formula & symmetry & case & method & remark & electron effective mass [m_e] \\
\hline
Rb$_{6}$H$_{4}$IBr & C2/m & - & r2SCAN & - & 0.49 \\
CsAuC$_{2}$ & P4$_{2}$/mmc & - & LDA & - & 0.35 \\
SrGe$_{4}$Se$_{5}$ & Immm & - & r2SCAN & - & 0.14 \\
CuAgB2S4 & I-4 & - & TASK & - & 0.50 \\
LiHfRhGe & F-43m & - & r2SCAN & - & 0.59 \\
BTeF & Amm2 & - & rVV10 & - & 0.50 \\
SnGeSeTe & Pmn2$_{1}$ & - & rVV10 & - & 0.24 \\
CsCuC2 & P4/mmm & - & LDA & - & 0.40 \\
SrCaBr$_{4}$ & Cmmm & - & r²SCAN+SOC & - & 0.47 \\
SrAg$_{2}$GeS$_{4}$ & I222 & - & HISS+SOC & - & 0.24 \\
KAg$_{2}$PTe$_{4}$ & I-42m & - & HSE06 & - & 0.60 \\
K$_{2}$TiF$_{4}$Cl$_{2}$ & C2/m & - & LDA & doubtful & 6.45 \\
FrLuSe$_{2}$ & P6$_{3}$/mmc & - & HLE16 & - & 0.64 \\
Ba$_{2}$SeH$_{2}$ & P-3m1 & - & r2SCAN & - & 0.66 \\
MgAg2TiS4 & I-42m & - & r²SCAN+D3(BJ) & - & 1.28 \\
Zr$_{4}$Se$_{3}$S$_{5}$ & Cm & - & HSE06+D3(BJ) & - & 0.54 \\
Pb$_{3}$SnTe$_{4}$ & C2/m & - & LAK & doubtful & 0.16 \\
rubidium tetrachloropalladate & P4/mmm & on the lattice of K2PdCl4 & AM05 & doubtful & 1.54 \\
Rb$_{2}$IBrF$_{2}$ & Cmcm & - & HISS & - & 0.93 \\
CaTlSbBr$_{6}$ & P312 & - & LDA & - & 1.15 \\
NaAlSnPbO$_{6}$ & R3 & - & r2SCAN & - & 0.28 \\
Sc$_{4}$YAl$_{3}$N$_{8}$ & R3m & - & r²SCAN+D3(BJ) & - & 0.36 \\
Ba$_{2}$SrSiO$_{5}$ & I4/mcm & - & LDA & - & 1.08 \\
AuGeAs & R3m & - & HSE06 & - & 0.18 \\
Cs$_{2}$RbKH$_{4}$ & P4/mmm & - & HSE06 & - & 0.53 \\
Cu$_{4}$TiTe$_{4}$ & I-42m & - & HLE17 & - & 1.25 \\
MgSc$_{2}$GeO$_{6}$ & R3 & - & MGGAC & - & 0.93 \\
TlIn$_{4}$IBr$_{4}$ & Imm2 & - & HSE06 & doubtful & 0.30 \\
SrCaGe$_{2}$TeS$_{3}$ & Pm & - & PBEsol & - & 0.61 \\
Li$_{2}$ZnGeTe$_{2}$Se$_{2}$ & P1 & - & PBEsol & doubtful & 0.62 \\
Na2HgSiS4 & I-42m & - & MS1 & - & 0.27 \\
AgHg2GaSe2S2 & Cm & - & HSE06 & - & 0.13 \\